DFT-HSE06 predicts that ZnAlGaSe3Te (space group P1) has a theoretical band gap of 2.6 eV.
DFT-r2SCAN predicts that Ba2SrCaS4 (space group P2/m) (+0.75% uniaxial strain along [100]) has a theoretical band gap of 2.6 eV.
DD-RSH-CAM predicts that monoclinic CdC2N2Se2 (space group C2/c) has a theoretical band gap of 4.6 eV.
WC predicts that triclinic Ba3Hf3Sb2P4 (space group P-1) has a theoretical band gap of 0.0 eV.
HISS+SOC gives orthorhombic zirconium germanate (ZrGeO4) (space group Pmn21) (on the lattice of TiGeO4) a theoretical band gap of 5.5 eV.
HSE12s predicts that trigonal Ti2Mo2S5Te3 (space group P3m1) (+1.5% uniaxial strain along [1-100]) has a theoretical band gap of 0.0 eV.
PBEsol+DMFT gives tetragonal CaRhCoP2 (space group I-4m2) (+4.5% shear strain between [110] and [001]) a theoretical band gap of 0.0 eV.
In experiments on Bi2S3 (phase not stated), the band gap is 1.3 eV (direct, approximate). TASK gives rhombohedral bismuth sulfide (Bi2S3) (space group R-3c) a theoretical band gap of 1.9 eV.
DFT-HSE06 predicts that orthorhombic CsLiAu2F8 (space group Imm2) has a theoretical band gap of 4.3 eV.
Experiment gives BaTa2O6 (orthorhombic) a band gap of 4.1 eV. DFT-HSE06 predicts that tetragonal barium metatantalate (BaTa2O6) (space group P4/mmm) has a theoretical band gap of 3.6 eV.
DFT-HSE06 gives tetragonal cadmium cyanamide (CdCN2) (space group I-42d) (+1.5% biaxial strain in the (100) plane) a theoretical band gap of 3.7 eV.
DFT-HSE06 gives orthorhombic Zr2TiNb6 (space group Fmmm) (at 9 GPa) a theoretical band gap of 0.0 eV.